First-principles data

[GW (G0W0@PBEsol)] Zn₂Hg₂MgS₅ (space group Imm2, orthorhombic): theoretical minimum direct energy gap = 1.416 eV
[DFT-HSE06] GaRbAsH (space group P3m1, trigonal), in the unit cell of RbAlAsH: theoretical minimum direct energy gap = 1.728 eV
[rVV10] GeF₄ (germanium tetrafluoride) (space group I4̄3m, cubic): theoretical minimum direct energy gap = 5.172 eV
[DFT-r2SCAN] AlInMgTe₄ (space group I4̄, tetragonal), uniaxial strain ε = -2% along [100]: theoretical minimum direct energy gap = 1.990 eV